* Al impurity at the (11-24) symmetric tilt boundary with [1-100] tilt axis in hexagonal close-packed Ru, one solute per 0.65 nm² of boundary area: DFT (PBEsol) (remark: only its sign in r2SCAN was checked against measurements) Rice-Wang ΔW<sub>sep</sub> per solute, most favorable free-surface site on either side of the fracture (< 0 embrittling) -1.06 eV
* F-doped Σ5 (001) twist grain boundary in bcc Mo, one solute per 0.99 nm² of boundary area: RPBE (remark: only its sign in r2SCAN was checked against measurements) Rice-Wang ΔW<sub>sep</sub> per solute, most favorable free-surface site on either side of the fracture (< 0 embrittling) -3.40 eV
* Ru replacing Ni at the (110) twin boundary in NiSi with the MnP structure, one solute per 0.68 nm² of boundary area: DFT (PBEsol) (remark: not checked against measurements; the fracture surfaces are metastable) Rice-Wang ΔW<sub>sep</sub> per solute, most favorable free-surface site on either side of the fracture (< 0 embrittling) 0.18 eV
* F at the Σ11 (113)[1-10] symmetric tilt grain boundary in fcc Ir, one solute atom per 0.86 nm²: DFT (PBEsol) (remark: only its sign in r2SCAN was checked against measurements) Rice-Wang change in cleavage work per impurity atom (negative when embrittling), impurity left in place on cleavage -3.32 eV